intermetallic CoRuAl2 (space group P4/mmm, #123), -1.5% uniaxial strain along [001] / PBEsol / lowest optical phonon frequency at Γ (imaginary shown as negative): 183.7 1/cm
Al6NAs5 (space group P3m1, #156) / LDA / lowest optical phonon frequency at Γ (imaginary shown as negative): 35.24 1/cm
AuP2SbSe6 (space group C2) / MACE-MPA-0+D3(BJ) (machine-learned potential) / lowest optical phonon frequency at Γ (imaginary shown as negative): -46.70 1/cm
L12 ScAl3 / PBE / lowest optical phonon frequency at Γ (imaginary shown as negative): 230.5 1/cm
Cd4GeSiO8 (space group P3m1, #156) / SevenNet-l3i5 (machine-learned potential) / lowest optical phonon frequency at Γ (imaginary shown as negative): 27.42 1/cm
willemite-II Si3N4 / LDA / lowest optical phonon frequency at Γ (imaginary shown as negative): 276.9 1/cm
Zn7S5Se2 (space group I-4m2, #119) / Stillinger-Weber (force field) / lowest optical phonon frequency at Γ (imaginary shown as negative): 46.74 1/cm
InAs (indium arsenide), +1.5% uniaxial strain along [111] / r2SCAN+D4 / lowest optical phonon frequency at Γ (imaginary shown as negative): 208.5 1/cm
intermetallic TaWIr2 (space group P4/mmm, #123) / MACE-MPA-0 (machine-learned potential) / lowest optical phonon frequency at Γ (imaginary shown as negative): 68.13 1/cm
ScGaZnO4 (scandium gallium zinc oxide) (space group R3m, #160) / PBEsol+D3(BJ) / lowest optical phonon frequency at Γ (imaginary shown as negative): 99.86 1/cm
YIn2N3 (yttrium indium nitride) (space group Immm, #71) / MACE-MPA-0 (machine-learned potential) / lowest optical phonon frequency at Γ (imaginary shown as negative): 113.3 1/cm
ZrSiC2 (space group P3m1), +1% biaxial strain in the (0001) plane / PBEsol / lowest optical phonon frequency at Γ (imaginary shown as negative): 38.73 1/cm
FeRu (space group P4/nmm) / MACE-MPA-0 (machine-learned potential) / lowest optical phonon frequency at Γ (imaginary shown as negative): 92.57 1/cm
Ga4SbAs3 (space group P-43m, #215), on the lattice of In4SbAs3 / PET-OMAD-S (machine-learned potential) / lowest optical phonon frequency at Γ (imaginary shown as negative): 77.81 1/cm
kalsilite (KAlSiO4) (space group P63), -1% biaxial strain in the (0001) plane / PBEsol / lowest optical phonon frequency at Γ (imaginary shown as negative): 55.27 1/cm / one-third of the trace of the high-frequency dielectric tensor: 2.494 / long-wavelength index of refraction (isotropic average): 1.579 / double refraction (ne − no): -0.001; vs measured: unstrained KAlSiO4 (kalsilite, P63): refractive index 1.542 (at 589 nm), size of the birefringence 0.005 (at 589 nm)
ZnHgSeTe (space group P3m1, #156) / MACE-MPA-0 (machine-learned potential) / lowest optical phonon frequency at Γ (imaginary shown as negative): 30.86 1/cm
half-Heusler TiNiGe / MACE-MPA-0 (machine-learned potential) / lowest optical phonon frequency at Γ (imaginary shown as negative): 219.0 1/cm
CdHfMoO6 (cadmium hafnium molybdenum oxide) (space group P312, #149) / PET-MAD-S 1.6 (machine-learned potential) / lowest optical phonon frequency at Γ (imaginary shown as negative): -39.64 1/cm
TaWMoP3 (tantalum tungsten molybdenum phosphide) (space group R3, #146) / SevenNet-0 (machine-learned potential) / lowest optical phonon frequency at Γ (imaginary shown as negative): 69.52 1/cm
MgSiN2 (space group P3m1) / PBE / lowest optical phonon frequency at Γ (imaginary shown as negative): 207.7 1/cm
KBr (potassium bromide) (space group P6_3/mmc, #194) / PBEsol / lowest optical phonon frequency at Γ (imaginary shown as negative): 41.47 1/cm / one-third of the trace of the high-frequency dielectric tensor: 2.235 / long-wavelength index of refraction (isotropic average): 1.495 / double refraction (ne − no): 0.048; vs measured: KBr (Fm-3m): refractive index 1.539 (at 1701.2 nm, 295.15 K); KBr (NaCl type, Fm-3m): electronic permittivity 2.33
KEuHfCrO6 (space group F-43m, #216) / PET-OMat-S (machine-learned potential) / lowest optical phonon frequency at Γ (imaginary shown as negative): -146.2 1/cm
YScInN3 (yttrium scandium indium nitride) (space group P3m1, #156), -3% uniaxial strain along [0001], other dimensions held / PBEsol / lowest optical phonon frequency at Γ (imaginary shown as negative): 117.9 1/cm / one-third of the trace of the high-frequency dielectric tensor: 9.320 / long-wavelength index of refraction (isotropic average): 3.053 / double refraction (ne − no): -0.115
intermetallic ZrTi2 (space group P6/mmm, #191) / EAM (force field) / lowest optical phonon frequency at Γ (imaginary shown as negative): -65.04 1/cm